DFT results

Compound; Space group; System; Functional; Remark; Result
SrLa2Cu; No. 99; -; PBEsol+D3(BJ); -; "density of states within about 0.2 eV of the Fermi level 1.065 states/eV per atom; mean Fermi velocity 2.955 10⁵ m/s"
ScTiMn4; No. 216; -; LDA (VWN); doubtful; "density of states within about 0.2 eV of the Fermi level 1.392 states/eV per atom; spin polarisation near the Fermi level 51.23 %; largest spin moment on one atom 1.154 μB"
RhCuAl2; Fm-3m; -; hybrid DFT (HSE06); -; "density of states within about 0.2 eV of the Fermi level 0.281 states/eV per atom; mean Fermi velocity 10.57 10⁵ m/s; shear modulus (Hill average) 59.01 GPa; Young's modulus (Hill average) 158.3 GPa; elastic constant C11 199.6 GPa; elastic constant C12 150.2 GPa"
ordered ScP0.25As0.75; No. 65; ε_[010] = +3%, uniaxial; WC; -; density of states within about 0.2 eV of the Fermi level 0.133 states/eV per atom
CuGaSn; No. 216; -; vdW-DF3-opt1; -; "density of states within about 0.2 eV of the Fermi level 0.367 states/eV per atom; mean Fermi velocity 11.75 10⁵ m/s"
BaPd2; No. 191; -; optB88-vdW; -; "density of states within about 0.2 eV of the Fermi level 0.250 states/eV per atom; mean Fermi velocity 3.929 10⁵ m/s"
Zr3C2N; No. 139; -; DFT (PBEsol); -; "density of states within about 0.2 eV of the Fermi level 0.228 states/eV per atom; shear modulus (Hill average) 183.1 GPa; Young's modulus (Hill average) 441.0 GPa; elastic constant C11 482.5 GPa; elastic constant C12 153.5 GPa; elastic constant C13 108.8 GPa"
HfZrMoIr; No. 216; -; DFT (r2SCAN); -; "density of states within about 0.2 eV of the Fermi level 0.822 states/eV per atom; mean Fermi velocity 4.046 10⁵ m/s; Drude plasma energy (mean over directions) 5.380 eV; resistivity times mean free path, ρλ (mean over directions) 8.649 10⁻¹⁶ Ω m²"
LuYPd4Al2; P-6m2; -; PBEsol+SOC; -; density of states within about 0.2 eV of the Fermi level 0.576 states/eV per atom
Ta2NbSi; No. 40; biaxially strained by +0.5% in the (010) plane; r²SCAN+rVV10; -; "density of states within about 0.2 eV of the Fermi level 1.022 states/eV per atom; energy relative to the unstrained cell 0.692 meV/atom; mean in-plane stress, positive in tension 1.523 GPa"
CoB; No. 63; -; revTPSS; -; "density of states within about 0.2 eV of the Fermi level 0.345 states/eV per atom; mean Fermi velocity 3.220 10⁵ m/s"
Al4Pt2GaSi; No. 187; -; HISS; -; density of states within about 0.2 eV of the Fermi level 0.232 states/eV per atom
half-Heusler CoNbSb; -; -; HISS; doubtful: the cells may be in different spin or electronic states, so their differences needn't come from the stated change; "density of states within about 0.2 eV of the Fermi level 0.613 states/eV per atom; mean Fermi velocity 4.432 10⁵ m/s"
ZrIrCu; Cmcm; at 5 GPa; r²SCAN+D3(BJ)-ATM+SOC; -; density of states within about 0.2 eV of the Fermi level 0.533 states/eV per atom
ordered In0.5Ga0.5S; No. 140; -; mBEEF; -; density of states within about 0.2 eV of the Fermi level 0.090 states/eV per atom
TaNi3Al2; No. 123; cell parameters taken from TaIr3Al2; DFT (PBEsol); -; "density of states within about 0.2 eV of the Fermi level 0.822 states/eV per atom; Drude plasma energy (mean over directions) 5.789 eV; Drude plasma energy (in the basal plane) 6.125 eV; Drude plasma energy (along c) 5.048 eV; resistivity times mean free path, ρλ (mean over directions) 7.215 10⁻¹⁶ Ω m²; resistivity times mean free path, ρλ (in the basal plane) 6.322 10⁻¹⁶ Ω m²"